DFT results

KNaI2 [R-3m, No. 166], (11-20) face, d_slab = 9.4 Å by PW91 => electron affinity 1.55 eV
InP, (110) face, d_slab = 4.2 Å by HSE06@PBE => electron affinity 3.35 eV [experiment: electron affinity 4.38 eV (single crystal, (110) face, photoelectric threshold minus gap)]
r-BN [R3m], sheet, 1 layer by DFT-LDA => electron affinity 1.71 eV [experiment: BN (cubic, F-43m): electron affinity -0.3 eV]
Hf2SSe3 [P-3m1], sheet, 2 layers by HSE06@PBE => electron affinity 4.71 eV
GeS, nanosheet by r2SCAN meta-GGA => electron affinity 3.30 eV
hexagonal Y2O3 [P-3m1, No. 164], (0001) face, d_slab = 17.4 Å by r2SCAN meta-GGA => electron affinity 1.73 eV [experiment: Y2O3 (Ia-3): electron affinity 1.84 eV]
HfTiO4 [C2, No. 5], (100) face, d_slab = 7.3 Å by DFT (PBEsol) => electron affinity 4.60 eV
Ga2TeS [R3m, No. 160], nanosheet, 1 ML by LDA+SOC (remark: doubtful) => electron affinity 4.80 eV
ScSbSeTe2 [R3m, No. 160], nanosheet, 1 ML by rev-vdW-DF2 (remark: doubtful) => electron affinity 4.95 eV
In2Ga3As5 [Imm2, No. 44], (100) face, d_slab = 4.2 Å by DFT (PBE) => electron affinity 3.67 eV
In3Ga2P2As3 [R3m, No. 160], (11-20) face, d_slab = 6.2 Å by DFT (PBEsol) => electron affinity 4.72 eV
zinc-blende SiGe, (110) face, H-capped slab of thickness 9.9 Å by revTPSS => electron affinity 3.53 eV
InGaSbAs [P3m1, No. 156], (11-20) face, d_slab = 4.4 Å by HSE06 hybrid DFT => electron affinity 3.43 eV
Sb2SeTe2 [R3m, No. 160], nanosheet, 2 layers thick by r2SCAN+D3(BJ) (remark: doubtful) => electron affinity 4.07 eV
Pt3SeS5 [R3, No. 146], nanosheet, 2 layers thick by HSE06 hybrid DFT (remark: doubtful) => electron affinity 4.79 eV
GeSi2N4 [P21/m, No. 11], (010) face, d_slab = 7.4 Å by DFT-LDA => electron affinity 5.04 eV